First-principles data

Within r2SCAN ΔSCF, amorphous In-Ga-Zn oxide (In:Ga:Zn = 2:1:2) (defect-free, quenched sample 5) (remark: such values missed their lab check; a learned potential made the glass) is found to have a Δ(ΔBE) vs. crystalline In₂O₃ (mean O 1s BE minus mean In 3d BE) of 0.08 eV, a change in the site-averaged binding-energy spacing ΔEB(O 1s − Ga 2p) on going from crystalline β-Ga₂O₃ to the sample of -0.36 eV and a Δ(ΔBE) vs. crystalline ZnO (mean O 1s BE minus mean Zn 2p BE) of -0.38 eV.